{"compound": "Ge-substituted Pca2₁ ZrO2, 6.25% of cation sites", "system": "coherent with the (001) plane of the polar phase at -2% biaxial strain, in its own most stable orientation, one SQS supercell (Zr30Ge2O64)", "method": "DFT (LDA)", "remark": "not checked against measurements", "minimum pseudocubic lattice parameter [Å]": 4.898, "b_pc (a_pc ≤ b_pc ≤ c_pc) [Å]": 5.123, "length of the longest pseudocubic cell edge [Å]": 5.237}
{"compound": "bare NiSi(010), in the setting Pnma, whose b is the shortest axis", "system": "O atom (bonded to H and O, and to Si of the surface) of intact adsorbed H2O2, coverage 0.89 per nm²", "method": "r2SCAN+rVV10", "remark": "the thin slab distorts; the surface is metastable, as it has a lower form; at best metastable, as a reacted form is lower", "d(O–H) [Å]": 1.02, "O-O bond distance [Å]": 1.47, "r(O_ads–Si_surf) [Å]": 1.88, "z coordinate relative to the highest non-hydrogen atom of the slab without adsorbate [Å]": 1.6}
{"compound": "elementary step H2O* + * → OH* + H* on Mo5Si3(110) with Si termination", "method": "rev-vdW-DF2", "remark": "not checked against measurements", "energy change of the surface reaction, each species adsorbed on its own [eV]": -1.08}
{"compound": "dissociative attachment of a free electron to SiClBr2I (gas phase, products SiClBrI⁻ and Br)", "method": "ωB97M-V//ωB97X-D3(BJ)", "remark": "not checked against measurements", "0 K thermochemical threshold energy [eV]": 0.52}
{"compound": "LiRhAl2", "space_group": "Fm-3m", "method": "r2SCAN + Boltzmann transport", "remark": "this method missed its lab check", "phonon-limited electrical resistivity at 295 K [μΩ cm]": 8.56, "phonon-limited electrical resistivity at 373 K [μΩ cm]": 11.2, "phonon-limited electrical resistivity at 673 K [μΩ cm]": 20.9}
{"compound": "InAl7N8", "space_group": "Cm", "system": "interstitial Ta, an ordered alloy, with chemical potentials relative to the elements of -3.05 eV for Ta", "method": "r2SCAN with HSE06 band edges", "remark": "a lower state may be missing; not checked against measurements", "formation energy at the VBM for charge state +2 [eV]": 5.86, "formation energy at the VBM for charge state +1 [eV]": 9.36, "formation energy at the VBM for charge state 0 [eV]": 12.96, "formation energy at the VBM for charge state -1 [eV]": 17.59, "formation energy at the VBM for charge state -2 [eV]": 22.46}
{"compound": "near-interface Si dangling bond with three Si back-bonds at HfSiO4/Si(001)", "system": "0.5 Å into the Si from interface 2, the lower (001) face of Si against HfSiO4, total charge 0, reaction: Si• + H2 → Si-H + H", "method": "r2SCAN+rVV10", "remark": "one path at one site in one model; the released atom ends up bonded, not free; an end point may not be fully relaxed; more than one step, with one saddle converged; the same calculation in HSE06 missed its lab check", "E_a (forward) [eV]": 1.02}
{"compound": "scission of surface-bound CHCHCHC into surface-bound CHCHC and CH on Ru(0001) predosed with O to 11.8 atoms/nm²", "system": "supercell area of 1.02 nm²", "method": "harmonic transition-state theory on r2SCAN+rVV10//rev-vdW-DF2", "remark": "the same calculation in rev-vdW-DF2 missed its lab check on clean surfaces' barriers; the layer rearranges into a higher form than its reference, and a lower one may exist", "log10 of the reverse reaction rate per site in s⁻¹ at unit coverages and 300 °C": 5.2}
{"compound": "amorphous Ga2O3", "system": "O atom (bonded to 3 Ga at 1.86 to 1.92 Å) (the lower in coupling of 2 such), defect-free, quenched sample 3", "method": "HSE06 on r2SCAN geometries", "remark": "such values missed their lab check; a learned potential made the glass", "¹⁷O quadrupolar coupling constant C_Q [MHz]": 3.38}
{"compound": "non-crystalline SiC hydrogenated to 42 at.% H (cell formula Si40C44H60)", "system": "reaction Si-C + H2O → Si-OH + H-C of one molecule with one Si-C bond, at one 1.91 Å bond picked for a low product, with the attacked Si bonded to 1 H and 3 C, and the leaving C to 1 H and 3 Si at angles of 101°, 103° and 131° to the bond, at the transition state", "method": "r2SCAN+rVV10", "remark": "the glass is a bond-switching model", "imaginary frequency ν‡ with the rest of the glass network frozen [cm⁻¹]": 276, "separation between the Si under attack and the departing C [Å]": 2.66, "distance between the attacked Si and the O of the molecule [Å]": 1.92, "O(molecule)–H(transferred) distance [Å]": 1.02, "distance between the leaving-group carbon and the transferring hydrogen [Å]": 1.79}
{"compound": "Si(110) surface with all other sites capped by H", "system": "band of the symmetric Si-Cl stretch of Cl bonded to Si (one mode per cell) at the reacting site after the step SiH2Cl2(g) → SiHCl2* + H* (at two bonded surface atoms (bare Ge and bare Ge)), 1.3 nm² surface cell", "method": "r2SCAN+rVV10", "remark": "the product may have lower forms", "average bond length for the stretching mode [Å]": 2.055, "longitudinal Cartesian force constant between the bonded atoms [eV/Å²]": 14.4, "contribution of the assigned motion to the band [%]": 75}
{"compound": "bare Ir(111)", "system": "O atom (in C6H5CoO; bonded to C) of the adsorbed product of the step CoCp(CO)2 → Co(C5H5)(CO)* + CO*, coverage 0.98 per nm²", "method": "r2SCAN ΔSCF on r2SCAN+rVV10 geometries", "remark": "not checked against measurements; the product may have lower forms", "core-level O 1s binding-energy shift (relative to O bonded to C in gaseous CoCp(CO)2, after adding the adsorbate-free surface's work function) [eV]": -2.52, "initial-state part of the O 1s shift (relative to O bonded to C in gaseous CoCp(CO)2, after adding the adsorbate-free surface's work function) [eV]": 0.19, "final-state (screening) part of the O 1s shift (relative to O bonded to C in gaseous CoCp(CO)2, after adding the adsorbate-free surface's work function) [eV]": -2.71}
{"compound": "MoSi2", "space_group": "I4/mmm, tetragonal", "system": "vacancies created by randomly removing Mo atoms, 12.2 defects per 100 lattice sites, i.e. 37% of the Mo sublattice", "method": "r2SCAN on PBEsol geometries", "remark": "many defects may have changed form on relaxing", "Fermi-level DOS per atom [states/(eV atom)]": 0.21}
{"compound": "a-In–Ga–Zn–O with cation ratio In:Ga:Zn = 3:1:2", "system": "O atom (bonded to 2 In, 1 Ga and 1 Zn at 1.86 to 2.24 Å), defect-free, melt-quenched sample 1", "method": "HSE06 on r2SCAN geometries", "remark": "such values missed their lab check; a learned potential made the glass", "¹⁷O quadrupolar coupling constant C_Q [MHz]": 1.51}
{"compound": "dissociative electron ionisation of an isolated BCl2(NSi2H6) molecule into BCl2⁺, neutral NSi2H6 and 2 outgoing electrons", "method": "PBE0-D3(BJ)//ωB97X-D3(BJ)", "remark": "not checked against measurements", "0 K thermochemical threshold energy [eV]": 13.10}
{"compound": "gas-phase SiHI2 fragmenting into SiI2 and atomic hydrogen", "method": "ωB97M-V//ωB97X-D3(BJ)", "remark": "not checked against measurements", "BDE at 0 K [eV]": 2.00}
{"compound": "Mo", "space_group": "Im-3m", "system": "free-standing 1.1 nm thick (100) film, 7 atomic layers, with 10.1 Cl atoms/nm² adsorbed in an ordered layer on the top face", "method": "PBEsol on rescaled r2SCAN geometries", "remark": "not checked against measurements; the adsorbed atoms are so close that they probably repel and overlap", "[E(slab + n Cl) − E(slab) − (n/2) E(Cl2)]/n without ZPE [eV]": -2.83}
{"compound": "coherent epitaxial Hf layer on clean ZrN(100)", "method": "r2SCAN+rVV10", "remark": "this method missed its lab check on wetting", "layer 1 addition energy per atom, relative to the equilibrium bulk metal (negative: wets) [eV]": 0.22, "energy cost per atom of growing monolayer 2 from strain-free bulk metal [eV]": -0.18, "energy cost per atom of growing monolayer 3 from strain-free bulk metal [eV]": 0.14, "formation energy of the first monolayer per unit area, from the bulk metal and the bare substrate [J m⁻²]": 0.34, "E_b per atom at 1 ML vs. free atoms (positive = bound) [eV]": 6.47}
{"compound": "B-Ta2O5", "space_group": "C2/c", "system": "interstitial Fe", "method": "DFT-r2SCAN", "iron Bader net charge at a total defect charge of +5 [e]": 1.97, "iron Bader net charge at a total defect charge of +3 [e]": 1.85, "iron Bader net charge at a total defect charge of +2 [e]": 1.49, "iron Bader net charge at a total defect charge of +1 [e]": 1.23, "iron Bader net charge at a total defect charge of 0 [e]": 1.06}
{"compound": "a-Si3N4 with 4.3 NH2/nm² and 4.3 NH/nm²", "system": "reaction N-H* + Hf(NO3)4 → N-Hf(NO3)3* + HNO3 at a full inhibitor layer of acetic acid (bound by AcOH + NH2* → C2H3O2* + NH3; 4.3 per nm²), less one molecule per cell,, 1.16 nm² surface unit cell, gas-phase pressure of 10 Pa", "method": "transition-state theory on optB88-vdW//r2SCAN+rVV10", "remark": "not checked against measurements; its edge-sharing tetrahedra may be unusually reactive; one patch of a glass that a learned potential made; the slab has a lower form; with estimated vibrations", "Arrhenius activation energy of the reaction from the adsorbed state at 250 °C [eV]": 1.30, "log10 of the rate constant from the adsorbed state in s⁻¹ at 250 °C": 0.6, "base-10 logarithm of the reverse rate coefficient in s⁻¹ at 250 °C": 4.9, "activation energy from the local Arrhenius slope for gaseous product desorption at 250 °C [eV]": 0.56, "250 °C desorption rate constant of the gaseous product, as log10(k/s⁻¹)": 11.5, "log10 of the reaction probability per impingement at T = 250 °C": -5.6}
{"compound": "CH2CH2OH* → CH2CHOH* + H* on Cu(111)", "method": "r2SCAN+rVV10//rev-vdW-DF2", "remark": "the same calculation in rev-vdW-DF2 missed its lab check", "barrier height from the adsorbed reactant to the transition state [eV]": 0.87}
{"compound": "gas-phase electron-impact dissociative ionization e + As(O)H → AsH⁺ + O + 2e", "method": "CCSD(T)//ωB97X-D3(BJ)", "remark": "not checked against measurements", "0 K thermochemical threshold energy [eV]": 14.20}
{"compound": "non-crystalline In-Ga oxide of metal composition In:Ga = 1:1", "system": "O atom (bonded to 3 In and 1 Ga; 3.35 Å from the defect) at interstitial H (charge +1; as a hydroxyl; nearest metals Ga at 2.4 Å, In at 2.7 Å, Ga at 3.0 Å, Ga at 3.0 Å and In at 3.1 Å)", "method": "DFT-r2SCAN", "remark": "such values missed their lab check; a learned potential made the glass", "¹⁷O quadrupolar coupling constant C_Q [MHz]": -2.73, "EFG asymmetry parameter η": 0.87}
{"compound": "the reaction AlH(N(CH3)3)* → AlH* + N(CH3)3* on Al/Ir-terminated IrAl(110)", "method": "harmonic transition-state theory on optB88-vdW//rev-vdW-DF2", "remark": "the same calculation in rev-vdW-DF2 missed its lab check on barriers; the saddle has no imaginary mode on a rigid slab", "log10 of the reverse reaction rate per site in s⁻¹ at unit coverages and 300 °C": 7.4}
{"compound": "an isolated pair of neutral Cr and Sn atoms", "system": "lowest electronic state found", "method": "scalar-relativistic r2SCAN", "HOMO energy at 0.7 Å [eV]": -4.65, "HOMO energy at 0.8 Å [eV]": -4.92, "HOMO energy at 0.9 Å [eV]": -5.04, "HOMO energy at 1 Å [eV]": -4.46, "HOMO energy at 1.1 Å [eV]": -4.28, "HOMO energy at 1.2 Å [eV]": -4.50}
{"compound": "InGaZnO4 in a low-density amorphous state at 4.75 g/cm³", "system": "O atom (of a hydroxyl; neighbours Ga at 1.82 Å (which has 4 O), In at 2.24 Å (6 O); H at 1.006 Å; 1.01 Å from the defect) at interstitial H (charge -1; as a hydroxyl; nearest metals Ga at 2.4 Å, In at 2.5 Å, In at 2.6 Å, In at 2.8 Å and Ga at 3.0 Å)", "method": "HSE06 on r2SCAN geometries", "remark": "such values missed their lab check; a learned potential made the glass; it may ionize in a larger cell; metals trap two of the electrons, and in HSE06 such forms are almost never as stable as charge +1", "¹⁷O quadrupolar coupling constant C_Q [MHz]": 5.55, "EFG asymmetry parameter η": 0.74}
{"compound": "SiO2 on Si(001) under 1.5% biaxial tension", "system": "Si dangling bond (backed by three Si, a model of the Pb1 centre) near the interface, depth in Si = 1.1 Å, relative to interface 1", "method": "DFT-HSE06", "remark": "one site in one model; one charge is only metastable; this method failed its lab check", "(0/-1) charge transition level above the Si VBM [eV]": 1.02, "(0/-1) charge transition level below the CBM of Si [eV]": -0.15, "E(0/-1) − E_V, with E_V of amorphous SiO2 [eV]": 4.54, "(0/-1) charge transition level below the CBM of amorphous SiO2 [eV]": 2.94}
{"compound": "clean W(110) surface", "system": "tetraisopropoxohafnium adsorbed on a full inhibitor layer of butanethiol (bound by BuSH → C4H9* + S* + ½ H2; 2.7 per nm²), less one molecule per cell,, surface cell area 1.48 nm²", "method": "transition-state theory on rev-vdW-DF2//r2SCAN+rVV10", "remark": "not checked against measurements; with estimated vibrations", "Arrhenius E_a for molecular desorption at 250 °C [eV]": 1.77, "log10 of the rate constant for non-dissociative desorption in s⁻¹ at 150 °C": 1.5, "log10 of the rate constant for non-dissociative desorption in s⁻¹ at 250 °C": 5.6, "log10 of the rate constant for non-dissociative desorption in s⁻¹ at 350 °C": 8.3}
{"compound": "o-Hf0.5Zr0.5O2(100)/a-SiO2 heterostructure", "system": "O atom (bonded to 1 H at 0.97 Å, 1 Hf at 2.08 Å and 1 Zr at 2.20 Å; bonded to the added H; 3.2 Å into the orthorhombic Hf0.5Zr0.5O2 from the interface) at interstitial H (charge +1; 2.2 Å into the orthorhombic Hf0.5Zr0.5O2 from the interface) in a stack", "method": "HSE06 ΔSCF", "remark": "atoms' shifts narrowly missed their lab check; one small model of the interface; the alloy is an ordered stand-in", "O 1s core-level shift relative to the same atom in the defect-free structure [eV]": 2.10}
{"compound": "RhAl", "space_group": "Pm-3m, cubic", "system": "unsupported nanowire of diameter 0.96 nm with its axis along [111], made, Al14Rh14 per period, 28 atoms in total", "method": "PBEsol on rescaled r2SCAN geometries", "Fermi-level DOS per atom [states/(eV atom)]": 0.839}
{"compound": "zinc-blende ZnS(110), with one H2S for each top Zn, a third of them split into SH and H", "system": "band of the torsion of SH2 bonded to Zn (2 modes per cell), 1.2 nm² cell", "method": "DFT-PBEsol", "remark": "not checked against measurements; rough, from few k-points", "infrared band strength per cell, summed over the two in-plane axes [km/mol]": 210}
{"compound": "a-In–Ga–Zn–O with cation ratio In:Ga:Zn = 2:2:1", "system": "O atom (bonded to 2 In, 1 Ga and 1 Zn; 3.43 Å from the defect) at interstitial H (charge +1; as a hydroxyl; nearest metals Zn at 2.4 Å, In at 2.6 Å, In at 2.7 Å, Zn at 2.8 Å and Ga at 2.9 Å)", "method": "LAK on r2SCAN geometries", "remark": "such values missed their lab check; a learned potential made the glass", "¹⁷O quadrupolar coupling constant C_Q [MHz]": -3.11}